PET-OMat-S (machine-learned potential) predicts that TiNbMnRu (space group F-43m) has a K_0 of 207 GPa.